Calculated properties

Within transition-state theory on optB88-vdW//r2SCAN+rVV10, the reaction MoCl5 → MoCl4* + Cl* at a full inhibitor layer of aniline (bound by aniline + OH* → C6H6N* + H2O; 2.7 per nm²), less one molecule per cell, on amorphous MoO$_3$ with an OH density of 4.1 nm⁻², as a model of native Mo oxide (1.46 nm² supercell, gas pressure 10 Pa) (remark: not checked against measurements; a structure isn't fully relaxed; from a constrained structure, not a true saddle; its electronic state is in doubt; one patch of a glass that a learned potential made; the product can fall back, so it assumes a further step that takes 1 s; with estimated vibrations) is found to have a log10(net TOF / s⁻¹) at 250 °C, without competing reactions of -3.0, a log10(net TOF / s⁻¹) at 400 °C, without competing reactions of -2.7 and a log10(net TOF / s⁻¹) at 550 °C, without competing reactions of -4.5. Within r2SCAN, a fluorine substitutional on oxygen adjacent to the oxygen vacancy (FO–VO) in θ-Al$_2$O$_3$ (at the global minimum of its migration energy profile) (remark: a doubtful electronic state; not checked against measurements) is found to have an algebraically smallest eigenvalue of P$_{ij}$, the elastic dipole tensor, in the +1 charge state with E$_F$ at the valence-band edge (positive if the crystal expands) of -4.6 eV, a P$_2$ (principal elastic dipole components ordered P$_1$ ≤ P$_2$ ≤ P$_3$, positive = expansive), q = +1, E$_F$ = E$_{VBM}$ of -0.9 eV and a P$_{max}$(q = +1, E$_F$ = E$_{VBM}$), largest eigenvalue of the elastic dipole tensor (positive = expansion) of 2.2 eV.